Simulation summary

| Formula | Case | Functional | Remark | Workfunction [eV] |
|---|---|---|---|---|
| AuPt | slab cut parallel to the (110) plane, about 8 Å thick, with Li for the outermost Au | DFT (PBE) | - | 4.2 |
| Ta₃Se₅S | nanosheet | DFT (PBEsol) | doubtful | 4.7 |